First-principles data

With RPBE, we obtain for Si-site Sb at the commensurate WSi2(110)/TaN(0001) heterointerface, with tetragonal WSi2 and Ta-terminated TaN of WC type (one solute atom per 0.71 nm², with TaN strained 3.1% and 2.3% to fit a 4:9 surface-cell match at 0.2° rotation) (remark: the same calculation in r2SCAN missed its lab check; an idealized interface, with no sites tried inside the TaN; the conductor would break within itself first) a change in Griffith work of interfacial separation per solute atom (Rice-Wang, negative if embrittling), solute on the TaN fracture surface of -3.27 eV.
With PBEsol, we obtain for H at the [1-100](11-23) STGB in hcp Ru (tilt axis [1-100], boundary plane (11-23)) (0.83 nm² per solute atom) (remark: only its sign in r2SCAN was checked against measurements) a change in Griffith work of interfacial separation per solute atom (Rice-Wang, negative if embrittling), solute kept at the site where cleavage finds it of -0.64 eV.
Calculations on S at the Cu/SiO2 coincidence phase boundary, (111) plane of Cu against the O-terminated (0001) plane of α-quartz SiO2 (one solute atom per 0.66 nm², with SiO2 strained 2.8% and 2.8% to fit a 4:1 surface-cell match at 0° rotation) with PBEsol (remark: the same calculation in r2SCAN missed its lab check; an idealized interface, with no sites tried inside the SiO2; the conductor would break within itself first; the bare oxygen-rich face may have a lower form) yield a Δ(2γ_int) per solute atom in the Rice-Wang model, solute on the Cu fracture surface (negative = embrittling) of -1.44 eV.
Calculations on B substituting for Si at the (111) twin boundary in MnP-type NiSi (one solute atom per 1.14 nm²) with PBEsol (remark: not checked against measurements; the cut leaves faces that lie above the crystal's plain ones) yield a Rice-Wang embrittlement energy per solute atom, signed negative for embrittlers and positive for cohesion enhancers, solute at its lowest-energy site on either fracture surface of 0.00 eV.
With r2SCAN, we obtain for interstitial B at the metastable form of the coincidence interface of Al-terminated θ-CuAl2(001) with Ta-terminated WC-type TaN(0001) (one solute atom per 1.08 nm², with TaN strained 0.1% and -3.7% to fit a 3:15 surface-cell match at 15° rotation) (remark: this method missed its lab check; an idealized interface, with no sites tried inside the TaN; the clean interface may be only metastable; the fracture surfaces are metastable; the host has moments that may be an artifact; the conductor would break within itself first) a change in Griffith work of interfacial separation per solute atom (Rice-Wang, negative if embrittling), solute on the TaN fracture surface of 0.42 eV and a change in ideal work of separation per unit area on solute segregation, solute remaining on the TaN surface of 0.06 J/m².
Calculations on Cl at the coincidence interface of Cu(111) with N-terminated TiN(111) (one solute atom per 0.66 nm², matched at 4:3 surface cells, rotated by 30°, TiN strained by -2.4% and -2.4%) with RPBE (remark: the same calculation in r2SCAN missed its lab check; an idealized interface, with no sites tried inside the TiN) yield a Δ(2γ_int) per solute atom in the Rice-Wang model, solute on the Cu fracture surface (negative = embrittling) of -2.90 eV.
Calculations on Re impurity at the bcc-Mo Σ19(116)[1-10] STGB (0.61 nm² per solute atom) with r2SCAN (remark: only its sign was checked against measurements) yield a Rice-Wang embrittlement energy per solute atom, signed negative for embrittlers and positive for cohesion enhancers, solute at its lowest-energy site on either fracture surface of 0.35 eV and an areal change in separation energy caused by the solute, for the most favorable site on either fracture surface of 0.09 J/m².
Calculations on Cu at the coincidence interface of Al(111) with Al2-terminated α-Al2O3(0001) (one solute atom per 0.83 nm², with Al2O3 strained 2.8% and 2.8% to fit a 3:1 surface-cell match at 30° rotation) with RPBE (remark: the same calculation in r2SCAN missed its lab check; an idealized interface, with no sites tried inside the Al2O3; the interface's composition is only metastable; the fracture surfaces are metastable; the conductor would break within itself first) yield a Δ(2γ_int) per solute atom in the Rice-Wang model, solute on the Al fracture surface (negative = embrittling) of 0.08 eV.
With r2SCAN, we obtain for C at the coincidence interface of Ir(111) with bcc Ta(110) (0.77 nm² of interface per solute atom, supercell with 6:5 surface cells, rotation angle 19.5°, in-plane strains in Ta of 0.8% and -1.3%) (remark: this method missed its lab check; an idealized interface, with no sites tried inside the Ta; the conductor would break within itself first) a Δ(2γ_int) per solute atom in the Rice-Wang model, solute on the Ir fracture surface (negative = embrittling) of 0.30 eV and a change in work of separation per unit area (solute on the Ir fracture surface) of 0.06 J/m².
Calculations on Cl at the Σ3 (111)[1-10] symmetric tilt grain boundary in fcc Cu (one solute atom per 0.66 nm²) with PBEsol (remark: only its sign in r2SCAN was checked against measurements) yield a Rice-Wang embrittlement energy per solute atom, signed negative for embrittlers and positive for cohesion enhancers, solute at its lowest-energy site on either fracture surface of -3.58 eV.
Calculations on N at the Σ9 (221)[1-10] symmetric tilt grain boundary in fcc Ir (one solute atom per 0.89 nm²) with RPBE (remark: only its sign in r2SCAN was checked against measurements) yield a change in Griffith work of interfacial separation per solute atom (Rice-Wang, negative if embrittling), solute kept at the site where cleavage finds it of -2.08 eV.
Calculations on Ni substituting for Rh at the Σ3 (111)[1-10] symmetric tilt grain boundary in CsCl-type RhAl (one solute atom per 0.61 nm²) with RPBE (remark: not checked against measurements; the fracture surfaces are metastable) yield a Rice-Wang embrittlement energy per solute atom, signed negative for embrittlers and positive for cohesion enhancers, solute at its lowest-energy site on either fracture surface of -0.51 eV.
With r2SCAN, we obtain for interstitial carbon at the commensurate Ru(0001)/NiAl(110) interface (0.93 nm² of interface per solute atom, supercell with 8:15 surface cells, rotation angle 30°, in-plane strains in Ru of -0.2% and -2.2%) (remark: this method missed its lab check; an idealized interface, with no sites tried inside the Ru; the conductor would break within itself first) a Δ(2γ_int) per solute atom in the Rice-Wang model, solute on the Ru fracture surface (negative = embrittling) of -0.53 eV and a change in work of separation per unit area (solute on the Ru fracture surface) of -0.09 J/m².
With RPBE, we obtain for Si segregated at the Σ3 (111)[1-10] symmetric tilt grain boundary in fcc Al (0.83 nm² per solute atom) (remark: only its sign in r2SCAN was checked against measurements) a Rice-Wang embrittlement energy per solute atom, signed negative for embrittlers and positive for cohesion enhancers, solute at its lowest-energy site on either fracture surface of -0.07 eV.
With PBEsol, we obtain for interstitial F at the RuAl(110)/N-terminated TiN(111) interface (one solute atom per 1.64 nm², with TiN strained 1.7% and -1.2% to fit a 13:21 surface-cell match at 11.3° rotation) (remark: the same calculation in r2SCAN missed its lab check; an idealized interface, with no sites tried inside the TiN; a lower, rearranged form isn't counted) a change in Griffith work of interfacial separation per solute atom (Rice-Wang, negative if embrittling), solute on the RuAl fracture surface of -2.66 eV.
With PBEsol, we obtain for Cu at the coincidence interface of Rh(111) with bcc Ta(110) (one solute atom per 0.75 nm², matched at 6:5 surface cells, rotated by 19.5°, Ta strained by -0.4% and -2.4%) (remark: the same calculation in r2SCAN missed its lab check; an idealized interface, with no sites tried inside the Ta; the conductor would break within itself first) a Δ(2γ_int) per solute atom in the Rice-Wang model, solute on the Rh fracture surface (negative = embrittling) of -0.23 eV.